DFT results

phonons alone in PBEsol, with the spins held in order, at 300 K gives FeBa2O4 in I4/mmm, #139 an intrinsic (phonon-limited) resistivity ρ at 300 K of 106.53 μΩ cm and a mean free path of conduction electrons at 300 K limited by lattice vibrations alone of 3.7 nm.
phonons alone in r2SCAN, at 300 K predicts that BeNiAs in F-43m, #216 (spin-orbit: if heavy) has an intrinsic (phonon-limited) resistivity ρ at 300 K of 18.30 μΩ cm and an electron MFP at 300 K (r²SCAN, incl. SOC correction if any) of 5.1 nm.
phonons alone in r2SCAN, at 300 K gives ZrTi4C5 in R-3m (spin-orbit: if heavy) an intrinsic (phonon-limited) resistivity ρ at 300 K of 14.46 μΩ cm and an electron MFP at 300 K (r²SCAN, incl. SOC correction if any) of 19.7 nm.